Computed values

When HfGe3O8 [#38] is calculated with r2SCAN (remark: doubtful: it includes the strain energy of another functional's geometry), the E_form is -2.13 eV per atom. When ordered Zr0.75Ti0.25O2 [#38] (P = 12 GPa) is calculated with mBJ (remark: doubtful), the electron effective mass m* is 1.79 m₀.